Q: What does r²SCAN give for orthorhombic Hg₃SSe₂(100) surface (No. 36) (d_slab = 12.8 Å)?
A: The ionization potential is 5.66 eV.

Q: What does HSE12s give for tetragonal Cs₅HF₄(110) surface (No. 87) (d_slab = 6.7 Å)?
A: The ionization potential is 3.80 eV.

Q: What does LDA give for an atomically thin sheet of orthorhombic ZnTeMoO₆ (No. 18) (1L)?
A: The ionization potential is 8.13 eV.

Task: estimate the N12 result for cubic Rb₂NaRhF₆(110) surface (No. 225) (d_slab = 12.0 Å).
Answer: ionization potential 4.97 eV

Task: estimate the LDA result for a (11-20) film of KZnP (about 8 Å thick, with Rb for the outermost K).
Answer: ionization potential 3.50 eV

Q: What does HSEsol give for a (11-20)-cut slab of FrLuSe₂ (thickness t ≈ 8 Å (ordered-cell indices), Cs substitution at the outermost Fr sites)?
A: The ionization potential is 4.77 eV.

Q: What does PBEsol give for rhombohedral InGa₃P₃As(11-20) surface (No. 160) (d_slab = 4.0 Å)?
A: The ionization potential is 5.48 eV.

Task: estimate the r²SCAN result for tetragonal Rb₄HfTe₄(110) surface (No. 121) (d_slab = 10.5 Å).
Answer: ionization potential 4.33 eV

Task: estimate the SCAN+rVV10 result for rhombohedral Sn₂Ge₃SeTe₄(11-20) surface (No. 160) (d_slab = 4.3 Å).
Answer: ionization potential 4.97 eV

Task: estimate the HSE12 result for tetragonal TlAlPo₂(101) surface (No. 140) (d_slab = 10.7 Å).
Answer: ionization potential 4.94 eV

Task: estimate the HSE06 result for monoclinic SrBiO₂Br(010) surface (No. 11) (d_slab = 6.4 Å) (remark: doubtful: the cell's symmetry or starting geometry may have kept it from a lower structure).
Answer: ionization potential 5.87 eV

Q: What does r²SCAN give for the (010) surface of Ag2AuGaF6 (C2/m) (17.1 Å film)?
A: The ionization potential is 6.63 eV.

Task: estimate the HSE06 result for an atomically thin sheet of orthorhombic ZrSnS₄ (No. 31) (1L).
Answer: ionization potential 7.28 eV

Task: estimate the r²SCAN result for the (11-20) surface of Cd4ZnS4Se (R3m) (6.1 Å film).
Answer: ionization potential 6.07 eV

Q: What does PBEsol+D3(BJ) give for the (110) facet of AlAs (aluminum arsenide) (d_slab = 16.1 Å)?
A: The ionization potential is 5.33 eV.
In experiments on AlAs (F-43m), the ionisation energy is 6 eV.

Task: estimate the r²SCAN result for rhombohedral In₄GaAs₃Sb₂(11-20) surface (No. 160) (d_slab = 6.6 Å).
Answer: ionization potential 5.01 eV